Q: What does PW91 give for a (0001)-oriented slab of Co2Fe3 (about 8 Å thick ({111} on the underlying cubic axes), with Pd for the outermost Co)?
A: The magnetization M is 2.1 μB/atom.

Q: What does WC give for the full-Heusler AlFeCo2(110) surface (8.0 Å film)?
A: The magnetization M is 1.2 μB/atom.

Q: What does DFT-LDA give for a (111)-oriented slab of Co (about 8 Å thick, with Ni for the outermost Co)?
A: The magnetization M is 1.2 μB/atom.

Q: What does HSE give for a 2D slab of monoclinic CrVP2Se8 (No. 5) (2 layers)?
A: The magnetization M is 0.4 μB/atom.

Q: What does HSE03 give for a 2D slab of Co3CrS4Br4?
A: The magnetization M is 0.3 μB/atom.

Experiment gives Ni3Fe (Cu3Au type, Pm-3m) a saturation moment per atom of 1.2 μB (0 K, ordered state).
Q: What does DFT-LDA give for Ni3Fe (I4/mmm)?
A: The magnetization M is 1.1 μB/atom.

Q: What does GGA-PBEsol give for the (100) surface of ZrCoNiSi2 (I-4m2) (5.6 Å film)?
A: The magnetization M is 0.1 μB/atom.

Task: estimate the GGA-PBE result for the (110) surface of Fe2CoPd (P4/mmm) (3.9 Å film).
Answer: magnetization M 2.0 μB/atom